## AgLiTa2O6 in Cmmm, no. 65
PET-OMat-S+D3(BJ) (machine-learned potential) results
cell volume per atom: 11.9 Å³/atom

## LiPdGaF6 in P-31c, no. 163, biaxial ε_∥ = +2%, (0001) plane
r2SCAN meta-GGA results
cell volume per atom: 11.5 Å³/atom

## Ba2AgAuBi2 in P-6m2, no. 187
PET-OMat-S (machine-learned potential) results
cell volume per atom: 34.1 Å³/atom

## ZnInGe in F-43m, no. 216
DFT (PBE) results
cell volume per atom: 23.4 Å³/atom